DFT results

- TiMoTaC3 [P3m1], 16 GPa: MS2 density of states within about 0.2 eV of the Fermi level 0.371 states/eV per atom
- Sc2SbSe [R-3m], (11-20) biaxial strain, ε∥ = -3.6%, ε⊥ = 0: PBEsol density of states within about 0.2 eV of the Fermi level 0.454 states/eV per atom, mean Fermi velocity 5.093 10⁵ m/s, energy relative to the unstrained cell 37.15 meV/atom, mean in-plane stress, positive in tension -8.218 GPa